With binary-encounter-Bethe (BEB) theory on G0W0 levels//ωB97X-D3(BJ), we obtain for gaseous InHMeCl (name: chlorohydrido(methyl)indium) (remark: not checked against measurements) a total ionisation cross section σ$_{ion}$ for 100 eV electrons of 11.1 Å², a total ionisation cross section σ$_{ion}$ for 200 eV electrons of 8.88 Å², a total ionisation cross section σ$_{ion}$ for 500 eV electrons of 5.30 Å² and a total ionisation cross section σ$_{ion}$ for 1000 eV electrons of 3.25 Å².
Calculations on the reaction H2* → 2 H* on Al-terminated γ-TiAl(110) precovered with 11.0 Cl per nm² (slab area 1.37 × 10⁻¹⁴ cm² per cell) with RPBE//rev-vdW-DF2 (remark: the layer has a lower arrangement that the search missed; the barrier may be too high, as the path starts above the reactants' lowest state; the surface itself rearranges; counts from the reactant's rearranged layer; the top may be too high, as its layer is in a higher form than the reactant's; may include a further rebuilding of the surface; the layer is metastable; the saddle is mainly another motion than the bond's breaking) yield an E$_{TS}$ − E(gas-phase reactant) of 1.92 eV.
With harmonic transition-state theory on RPBE//rev-vdW-DF2, we obtain for the reaction Rh(EtCp)* + O* → Rh* + cyclo[C(CH2CH3)CH(O)CHCHCH]* on Rh(100) (remark: the saddle is only one stage's, and another may be higher; DFT didn't follow the whole path) a log10 of the forward rate constant in s⁻¹ at 200 °C, per site at unit coverages of -9.5, a log10 of the forward rate constant in s⁻¹ at 300 °C, per site at unit coverages of -5.7, a log10 of the forward rate constant in s⁻¹ at 400 °C, per site at unit coverages of -3.1 and a log10 of the reverse rate coefficient in s⁻¹ per surface site at 300 °C, for unit coverages of the reacting species of 5.1.
Calculations on a Ga atom (bonded to 4 O at 1.82 to 1.87 Å) (the lower in coupling of 2 such) in amorphous In-Ga-Zn oxide (In:Ga:Zn = 2:3:1) (defect-free, quenched sample 5) with HSE06 on r2SCAN geometries (remark: such values missed their lab check; a learned potential made the glass) yield a ⁷¹Ga quadrupole coupling C_Q (eQV_zz/h) of -11.4 MHz.
Calculations on the aqueous cleavage of the Si-Ge bond of Si(OH)F2-GeH3 (a cluster model of SiGe) by water (3 further explicit waters, in pure water, associative path) with r2SCAN-D4/SMD//B3LYP-D4 (remark: this method missed its lab check; the change with temperature is unreliable; ωB97M-V's barriers for Ge and SiGe are far above those from measured etch rates) yield a log10(k$_{Eyring}$/s⁻¹) per bond at 80 °C in pure water of 3.0 and a log10(k$_{Eyring}$/s⁻¹) per bond at 160 °C in pure water of 3.3.
Calculations on H loss from SiH$_{4}$* to give SiH$_{3}$* and H* on the Si-terminated (112) facet of tetragonal-phase MoSi$_{2}$ already carrying 6.5 Br adatoms per nm² (slab area 1.24 × 10⁻¹⁴ cm² per cell) with harmonic transition-state theory on optB88-vdW//rev-vdW-DF2 (remark: the same calculation in rev-vdW-DF2 missed its lab check on clean surfaces' barriers; the surface itself rearranges; the layer rearranges into a higher form than its reference, and a lower one may exist; the layer has a lower arrangement that the search missed) yield a log10 of the reverse rate coefficient in s⁻¹ per surface site at 300 °C, for unit coverages of the reacting species of 6.8.
Calculations on the reaction NbCp(CO)4(g) + 4 SiH3Cl(g) → NbSi2(s) + 2 SiH2Cl2(g) + 5/3 CH3CCH(g) + 4 CO(g) + 19/6 H2(g) with ωB97M-V with measured sublimation enthalpies and rev-vdW-DF2's formation energy of the solid (remark: this method missed its lab check) yield a ΔH$_{rxn}$(298 K) of 1.64 eV.
Calculations on H_i defect in amorphous In-Ta oxide, cation ratio In:Ta = 5:1 (in charge state -1, bonded as H–O(In)2 with O–In distances 2.12, 2.12 Å, next O 1.58 Å from H) with r2SCAN meta-GGA (remark: a learned potential made the glass; this method's wavenumbers just missed their lab check) yield a harmonic O–H stretch wavenumber of 3021 cm⁻¹, an interatomic distance of the O–H bond of 0.996 Å and a net atomic charge of H from Bader analysis of 0.59 e.
Calculations on an O atom (neighbours In at 2.10 Å (which has 6 O), In at 2.12 Å (5 O), In at 2.21 Å (6 O), Ga at 2.29 Å (5 O)) in a-In-Ga-O (cation ratio In:Ga = 2:1) (quenched, defect-free, sample ID 5, 1 eV broadening applied, energy calibrant: measured ZnO peak) with LAK with a full core hole on r2SCAN geometries (remark: such values missed their lab check; a learned potential made the glass) yield an O K-edge absorption onset at a cross section of 0.25 Mb of 531.50 eV, an O K-edge absorption centroid position in the 528–548 eV window of 538.73 eV, a position of the 1st of 4 absorption peaks at the O K edge of 533.6 eV, an absorption peak position E$_{peak}$ at the O K edge (peak 2 of 4) of 536.6 eV, an oxygen K-edge NEXAFS peak position (3rd peak out of 4) of 539.7 eV and an O K-edge XANES peak energy (peak 4 of 4) of 547.4 eV.
Calculations on substitutional In on the Zn site (InZn) in MgZnSe$_{2}$ (space group #115) (atomically ordered alloy, each species in equilibrium with its pure elemental phase) with rev-vdW-DF2 with HSE06 band edges (remark: not checked against measurements) yield a formation energy (E$_{F}$ = E$_{g}$/2) of 0.46 eV and a ground-state defect charge for E$_{F}$ − E$_{V}$ = E$_{g}$/2 of 1 e.
Calculations on substitutional vanadium on the Si site neighboring substitutional P on the C site in 4H-SiC (space group #186) (4H polytype, charge 0, spin 1, on the quasi-cubic site of C and the quasi-cubic site of Si, about C3v symmetry, nucleus: C with 4 Si at 1.87 to 1.89 Å, 4.03 Å from the atom with the most spin, mean of 6 alike) with PBEsol on HSE06 geometries yield a ¹³C Fermi contact term a of 5.11 MHz, a ¹³C anisotropic hyperfine parameter b (A∥ = a + 2b) of 0.54 MHz and a spin-up minus spin-down electron count in the atom's Voronoi cell of 0.009 electrons.
Calculations on substitutional Nb on the Zr site neighboring substitutional Cl on the O site (NbZr–ClO) in monoclinic ZrO$_{2}$ (charge +1, spin 1/2, on the O site with 3 Zr at a mean 2.09 Å, about C1 symmetry, nucleus: Zr with 7 O at 2.04 to 2.26 Å, 3.35 Å from the atom with the most spin) with HSE06 hybrid DFT (remark: hardly checked against measurements for such a metal; the isotropic part lacks core polarization) yield a ⁹¹Zr anisotropic hyperfine coupling constant b (A∥ = a + 2b) of 0.59 MHz.